Computed values

InAlPAs in P3m1, (11-20) surface, 10.3 Å film
functional: RPBE
ionization potential (IP): 5.14 eV

(11-20) trigonal AlIn2As2Sb surface in P3m1, No. 156, 6.5 Å film
functional: DFT-PBEsol
ionization potential (IP): 4.94 eV

(010) orthorhombic ordered Ge0.25Si0.75 surface in Imm2, No. 44, 6.4 Å film, hydrogen-capped
functional: rev-vdW-DF2
ionization potential (IP): 4.80 eV

(11-20) trigonal Zn2CaSb2 surface in P-3m1, No. 164, 4.4 Å film
functional: DFT-PBEsol
ionization potential (IP): 4.61 eV